Calculated properties

Within r2SCAN+rVV10, a free-standing (101) film of 6 cation layers cut from tetragonal (P42/nmc) Hf0.5Zr0.5O2 (indexed on a 3.6 × 3.6 × 5.2 Å cell, Hf and Zr in alternate planes, bare, doped with 1 N for O and 1 F for O per 45 Å² cell, dopants in the second cation layer) (remark: not checked against measurements; the doped film is only metastable) is found to have a ⟨N_cat⟩ of F of 3, an average F bond length of 2.240 Å, a mean QTAIM charge of F of -0.80 e, a ⟨N_cat⟩ of N of 4, an average N bond length of 2.140 Å and a mean QTAIM charge of N of -1.66 e.